Compound	Case	Method	Remark	Isotropic ⁶³Cu HFCC [MHz]
sapphire (Al₂O₃)	N–Cu complex (N_O–Cuᵢ), charge +3, spin 3/2, about C1 symmetry, nucleus: Cu with 5 O at 1.91 to 1.98 Å, 1 N at 1.93 Å and 1 Al at 2.28 Å, part of the defect, 1.93 Å from the atom with the most spin	DFT-HSE06	transition-metal guests' couplings missed their lab check; much of the isotropic part may be the PAW potential's error; the orbital term is left out, and may be large	-193